Computed values

At the r2SCAN+rVV10 level, GeV$_{3}$OS$_{4}$ (Pm, monoclinic) shows a calculated band-gap energy of 0.00 eV.
According to r²SCAN, Nb8Si (C2/m) has a calculated band-gap energy of 0.00 eV.
According to r²SCAN, Hf$_{3}$Tc$_{4}$Zn (P4/mmm, tetragonal) has a calculated band-gap energy of 0.00 eV.
At the r²SCAN level, ScGeO$_{2}$(BO$_{3}$) (P2$_{1}$/c, monoclinic) shows a calculated band-gap energy of 3.58 eV.
According to HSE06, ZnTiN2 (I-42d) has a calculated band-gap energy of 2.74 eV.
At the r2SCAN+rVV10 level, Zn$_{3}$NiTe$_{5}$ (P3, trigonal) (ISPIN = 1) shows a calculated band-gap energy of 0.00 eV.
As measured, Al2S3 (wurtzite) has a band gap of 4.1 eV (298 K). According to HSE06, Al2S3 (I-42d) has a calculated band-gap energy of 4.80 eV.
According to r2SCAN+rVV10, Cu5Se3 (P42212) has a calculated band-gap energy of 0.00 eV.
At the HSE06 level, LaIrO$_{3}$ (Pnma, orthorhombic) shows a calculated band-gap energy of 2.34 eV.
At the HSE06 level, Li$_{4}$Si$_{3}$(BF$_{4}$)$_{4}$F$_{12}$ (I$\bar{4}$3m, cubic) shows a calculated band-gap energy of 9.61 eV.
At the r2SCAN+rVV10 level, Cu3HgS8 (R-3) shows a calculated band-gap energy of 0.00 eV.
At the G0W0 with spin-orbit coupling level, W$_{3}$Se$_{6}$S$_{4}$ (C2, monoclinic) shows a calculated band-gap energy of 1.88 eV.